Computed values

r²SCAN+rVV10 with HSE06 band edges run on trigonal PtSe2(0001)/tetragonal GeO2(110) (remark: this method failed a lab check: a barrier's change between two metals on one substrate) finished: Schottky barrier Φn = 0.119 eV, Schottky barrier Φp = 3.63 eV